Computed values

Formula & Space group & System & Method & E$_{vac}$ − E$_{F}$ [eV] \\
\hline
Y2MgNi2 & P4/mbm & (110) surface, no spin & r²SCAN & 3.31 \\
(103)-oriented Pt$_{2}$HgIn surface & No. 139 & - & GGA-PBE & 4.54 \\
(010)-oriented HfBePb surface & No. 63 & - & r2SCAN+rVV10 & 4.66 \\
WS3 & P21/m & (10-1) surface & r2SCAN+rVV10 & 5.82 \\
(11$\bar{2}$0)-oriented LiBaIr surface & No. 194 & - & GGA-PBE & 2.36 \\
(001)-oriented BaYPt$_{2}$ surface & No. 59 & - & r²SCAN & 1.67 \\
(011)-oriented RhIn$_{2}$ surface & No. 70 & - & r²SCAN & 4.37 \\
(001)-oriented CaOsIrSi$_{2}$ surface & No. 119 & - & r²SCAN & 2.03 \\